Computed values

compound; space group; case; method; remark; result
L12 ZrRh3; -; (111) in-plane biaxial strain of +3.6%; HSE03; -; "N(E) within ~0.2 eV of EF 0.662 states/eV per atom; ⟨vF⟩ 5.500 10⁵ m/s; energy difference ΔE with respect to the unstrained lattice 52.00 meV per atom; average in-plane normal stress (+ tensile, − compressive) 14.21 GPa"
MnAl2; P6/mmm; -; LDA+SOC; not the ground state; "N(E) within ~0.2 eV of EF 0.853 states/eV per atom; highest spin moment of any atom 1.970 μ_B; maximum on-site orbital magnetic moment (absolute value) 0.005 μ_B"
Ir7Zn; Fm-3m; -; DFT-PBEsol; doubtful; N(E) within ~0.2 eV of EF 0.747 states/eV per atom
Ag2CuAl4; P4/mmm; -; PBEsol+SOC; -; N(E) within ~0.2 eV of EF 0.289 states/eV per atom
MnGa; P213; fixed MnSi cell; DFT (LDA); -; "N(E) within ~0.2 eV of EF 0.812 states/eV per atom; spin polarization near EF -20.94 %; highest spin moment of any atom 2.062 μ_B"
Ti2MoNi; Fm-3m; -; DFT-r2SCAN; -; "N(E) within ~0.2 eV of EF 0.489 states/eV per atom; ⟨vF⟩ 3.490 10⁵ m/s; Hill-averaged shear modulus GH 82.43 GPa; aggregate Young's modulus Y (VRH) 214.2 GPa; elastic constant C11 312.9 GPa; elastic constant C12 110.3 GPa"
SrPt3Sn2; P6/mmm; -; TM; -; N(E) within ~0.2 eV of EF 0.608 states/eV per atom
BaAgSi; P63/mmc; fixed BaCuSi cell; BLYP; -; N(E) within ~0.2 eV of EF 0.650 states/eV per atom
TiNbAl2; Fm-3m; -; WC+SOC; doubtful; N(E) within ~0.2 eV of EF 1.002 states/eV per atom
WRuIrCu; Pmmm; -; mBEEF; -; "N(E) within ~0.2 eV of EF 0.529 states/eV per atom; ⟨vF⟩ 3.727 10⁵ m/s"
V3Cu; Cmmm; 5 GPa; DFT (LDA); -; "N(E) within ~0.2 eV of EF 0.852 states/eV per atom; ⟨vF⟩ 3.478 10⁵ m/s"
LaPdGa5; P4/mmm; -; DFT-PBEsol; doubtful; N(E) within ~0.2 eV of EF 0.446 states/eV per atom
titanium arsenide; P-6m2; -; LDA (VWN); -; "N(E) within ~0.2 eV of EF 1.151 states/eV per atom; ⟨vF⟩ 2.093 10⁵ m/s; spin polarization near EF -6.27 %; highest spin moment of any atom 0.347 μ_B"
ordered YSb0.2P0.8; Immm; shear strain of +4.5% between the [010] and [001] directions; DFT-r2SCAN; -; "N(E) within ~0.2 eV of EF 0.100 states/eV per atom; energy difference ΔE with respect to the unstrained lattice 6.709 meV per atom; σ_shear 1.952 GPa"
V3TiC2Ge2; P3m1; -; HSE03; doubtful; N(E) within ~0.2 eV of EF 0.404 states/eV per atom
Y2Ni2Ga; Immm; +1.5% (001) biaxial strain, out-of-plane dimension fixed; DFT-PBEsol; -; "N(E) within ~0.2 eV of EF 0.712 states/eV per atom; energy difference ΔE with respect to the unstrained lattice 5.823 meV per atom; average in-plane normal stress (+ tensile, − compressive) 3.332 GPa"
vacancy-ordered double perovskite K2RuBr6; -; -; DFT (LDA); -; "N(E) within ~0.2 eV of EF 0.596 states/eV per atom; spin polarization near EF -96.49 %; highest spin moment of any atom 1.335 μ_B"
Ta6NiPt3; Amm2; (100) in-plane biaxial strain of +0.75%; HSE12s; -; "N(E) within ~0.2 eV of EF 0.634 states/eV per atom; energy difference ΔE with respect to the unstrained lattice 2.381 meV per atom; average in-plane normal stress (+ tensile, − compressive) 3.046 GPa"
Co2Sn2Si; P-3m1; -; r2SCAN-L; -; N(E) within ~0.2 eV of EF 0.682 states/eV per atom
SrMgAg2Si2; P-3m1; -; vdW-DF-cx; -; N(E) within ~0.2 eV of EF 0.400 states/eV per atom
Y3Co2Ga; P4/mmm; -2.25% (001) biaxial strain, out-of-plane dimension fixed; r2SCAN+rVV10; -; "N(E) within ~0.2 eV of EF 0.483 states/eV per atom; spin polarization near EF -3.86 %; highest spin moment of any atom 1.442 μ_B"
AgZn2Ga; R3m; shear strain of +2.25% between the [1-100] and [11-20] directions; N12; -; "N(E) within ~0.2 eV of EF 0.281 states/eV per atom; ⟨vF⟩ 10.06 10⁵ m/s; energy difference ΔE with respect to the unstrained lattice 0.580 meV per atom; σ_shear 0.431 GPa"
ScPt2Zn3; P6/mmm; (0001) in-plane biaxial strain of +0.5%; DFT-HSE06; -; "N(E) within ~0.2 eV of EF 0.498 states/eV per atom; energy difference ΔE with respect to the unstrained lattice 0.489 meV per atom; average in-plane normal stress (+ tensile, − compressive) 0.972 GPa"
TaWAs2; Imm2; -; LDA (VWN); -; "N(E) within ~0.2 eV of EF 0.378 states/eV per atom; ⟨vF⟩ 4.748 10⁵ m/s"